DFT-LDA run on ordered Cd0.5Hg0.5Te in No. 156, at p = 1 GPa (remark: without LO-TO splitting) finished: maximum zone-center phonon frequency (no LO-TO splitting) = 157 1/cm
rigid-ion Morse (force field) run on SrGeO3 in R32 (remark: without LO-TO splitting) finished: maximum zone-center phonon frequency (no LO-TO splitting) = 886 1/cm
PET-OMAD-S (machine-learned potential) run on Ni2NF in No. 115 (remark: without LO-TO splitting) finished: maximum zone-center phonon frequency (no LO-TO splitting) = 828 1/cm
DFT-LDA run on InLiO in P4/mmm, at 10 GPa (remark: without LO-TO splitting) finished: maximum zone-center phonon frequency (no LO-TO splitting) = 437 1/cm